Calculations on the oxidation of the Ge-Si bond in the SiGe cluster model Ge(SiH3)F2-SiH3 by aqueous peracetic acid (3 additional explicit water molecules, 1 M etchant, stepwise oxidation) with LC-ωPBE-D3(BJ)/SMD//B3LYP-D4 (remark: this method missed its lab check; the change with temperature is unreliable; ωB97M-V's barriers for Ge and SiGe are far above those from measured etch rates) yield a lg(k/s⁻¹) per bond from Eyring theory at 80 °C and c(etchant) = 1 mol/L of -2.7. With PBE0-D3(BJ)/SMD//B3LYP-D4, we obtain for the aqueous cleavage of the Al-O bond of Al(OH)F(H2O)-OAl(OH)2(H2O) (a cluster model of Al2O3) by HF with H3O⁺ (3 further explicit waters, etchant at 1 mol/L, its parts already together, a path on which the metal first binds the new group) (remark: this method missed its lab check; the change with temperature is unreliable; the metal has fewer neighbors than in many solids, so may react far more easily than its film; the metal may hold too few waters; ωB97M-V's barriers on metals are below measured ones; forms with a further bridge, which can be much lower, were left out) a lg(k/s⁻¹) per bond from Eyring theory at 80 °C and c(preassociated etchant) = 1 mol/L of 5.8. With LC-ωPBE-D3(BJ)/SMD//B3LYP-D4, we obtain for the aqueous cleavage of the Sn-O bond of Sn(OH)3-OIn(OH)2(H2O) (a cluster model of an oxide of In, Ga, Zn or Sn, such as IGZO or ITO) by H3PO4 (with 3 extra explicit water molecules and 1 M etchant, route where the new group first attaches to the metal) (remark: this method missed its lab check; the change with temperature is unreliable; the metal has fewer neighbors than in many solids, so may react far more easily than its film; the metal may hold too few waters; ωB97M-V's barriers on metals are below measured ones; forms with a further bridge, which can be much lower, were left out) a lg(k/s⁻¹) per bond from Eyring theory at 80 °C and c(etchant) = 1 mol/L of 2.3 and a lg(k/s⁻¹) per bond from Eyring theory at 160 °C and c(etchant) = 1 mol/L of 4.2. With r²SCAN-D4/SMD//B3LYP-D4, we obtain for the aqueous cleavage of the Si-N bond of SiF-NH at a corner of the cage Si4(NH)6, whose other corners bear H (a cluster model of silicon nitride) by water (3 additional explicit water molecules, pure water, associative mechanism) (remark: this method missed its lab check; the change with temperature is unreliable; ωB97M-V's Si-N barriers are far below those from measured etch rates) a decadic logarithm of the Eyring–Polanyi rate per bond in s⁻¹ at 80 °C in neat water of 2.3 and a decadic logarithm of the Eyring–Polanyi rate per bond in s⁻¹ at 160 °C in neat water of 2.5.